According to TPSS, TiPd3Si3Ge (Pm, No. 6) has an electronic density of states near the Fermi level (within about 0.2 eV) of 0.510 states/eV per atom.
According to revPBE, AgGa2 (I4/mmm, No. 139) has an electronic density of states near the Fermi level (within about 0.2 eV) of 0.398 states/eV per atom and a Fermi-surface average of v_F of 10.84 10⁵ m/s.
At the rSCAN level, Ba2PSbTe6 (Fm-3m) shows an electronic density of states near the Fermi level (within about 0.2 eV) of 0.685 states/eV per atom.
According to PBEsol, Ti4Fe2O (C2/m, No. 12) ((001) biaxial strain, ε = +1.5%) (remark: doubtful) has an electronic density of states near the Fermi level (within about 0.2 eV) of 0.962 states/eV per atom.
In experiments on Sn (Fd-3m), the C11 is 69 GPa (gray tin, 300 K), the C12 is 29 GPa (diamond) and the C44 is 36.2 GPa (semiconducting form). In experiments on Sn (tetragonal, I41/amd), the Young's modulus is 49.9 GPa. In experiments on Sn (β, I41/amd), the shear modulus is 18.4 GPa (293 K). At the LDA level, alpha-Sn shows an electronic density of states near the Fermi level (within about 0.2 eV) of 0.029 states/eV per atom, a G_VRH of 27.76 GPa, an E_VRH of 69.26 GPa, an elastic constant C11 of 72.33 GPa, an elastic constant C12 of 32.40 GPa and an elastic constant C44 of 34.61 GPa.
At the LDA level, In2TeSe (P4/mmm) (at 6 GPa) (remark: doubtful: the k-mesh, or the interpolation on it, may be too coarse) shows an electronic density of states near the Fermi level (within about 0.2 eV) of 0.522 states/eV per atom and a Fermi-surface average of v_F of 6.693 10⁵ m/s.
At the PBE level, CoNi2Cu3Sn2 (Pm, No. 6) (uniaxial strain ε = +1.5% along [100]) shows an electronic density of states near the Fermi level (within about 0.2 eV) of 0.599 states/eV per atom.
Measurements on TiN (Fm-3m) find a shear modulus of 176.2 GPa, a Young's modulus of 350 GPa, a C11 of 625 GPa (cubic) and a C12 of 171 GPa (cubic). According to PW91, rock-salt TiN (Fm-3m) has an electronic density of states near the Fermi level (within about 0.2 eV) of 0.428 states/eV per atom, a Fermi-surface average of v_F of 6.977 10⁵ m/s, a G_VRH of 188.1 GPa, an E_VRH of 460.5 GPa, an elastic constant C11 of 580.1 GPa and an elastic constant C12 of 127.0 GPa.
According to LDA, WReS2Se2 (P-6m2, No. 187) (+1.6% biaxial strain parallel to (11-20), zero out-of-plane strain) has an electronic density of states near the Fermi level (within about 0.2 eV) of 0.399 states/eV per atom.
According to r2SCAN, AgAuSSe (R3m, No. 160) has an electronic density of states near the Fermi level (within about 0.2 eV) of 0.808 states/eV per atom and a Fermi-surface average of v_F of 4.665 10⁵ m/s.
At the PBEsol level, PbGe7 (P3m1, No. 156) shows an electronic density of states near the Fermi level (within about 0.2 eV) of 0.153 states/eV per atom.
According to PBE+D3(BJ), GaAlNSb (R3m, No. 160) (under 8 GPa pressure) (remark: doubtful: the k-mesh, or the interpolation on it, may be too coarse) has an electronic density of states near the Fermi level (within about 0.2 eV) of 0.253 states/eV per atom and a Fermi-surface average of v_F of 8.595 10⁵ m/s.
At the PBE level, Cd4ZnO5 (I4/mmm) (remark: doubtful) shows an electronic density of states near the Fermi level (within about 0.2 eV) of 0.050 states/eV per atom.
At the PBE level, Zr2NbN3 (P-3m1) (on the lattice of Ti2NbN3) shows an electronic density of states near the Fermi level (within about 0.2 eV) of 0.309 states/eV per atom.
At the PBEsol level, TaVS8 (P422, No. 89) (at the lattice parameters of TaNbS8) (remark: doubtful) shows an electronic density of states near the Fermi level (within about 0.2 eV) of 0.333 states/eV per atom and a largest local magnetic moment (spin contribution) of 0.199 μB.
According to vdW-DF, a 2D sheet of FeSbSe4 (remark: not the ground state) has an electronic density of states near the Fermi level (within about 0.2 eV) of 0.692 states/eV per atom, a spin polarization P close to the Fermi level of -33.00 % and a largest local magnetic moment (spin contribution) of 1.869 μB.